DFT results

Compound; Space group; System; Method; Remark; Result
ordered Ba₀.₅Sr₀.₅Zr₀.₅Ti₀.₅O₃; F4̄3m, cubic; -; MACE-MPA-0 (machine-learned potential); without LO-TO splitting; highest zone-center phonon 773 cm⁻¹
SnSrF₄; R3̄m, rhombohedral; -; PBEsol; -; electron effective mass 0.61 electron masses
WTe₂; -; free-standing 2D crystal, +2% biaxial strain in its plane; PBEsol; without LO-TO splitting; highest zone-center phonon 244 cm⁻¹
tetragonal Fe₂BaAs₂; I4/mmm, tetragonal; -1.6% uniaxial strain along [001]; r²SCAN+SOC; -; density of states within about 0.2 eV of the Fermi level 0.557 states/eV per atom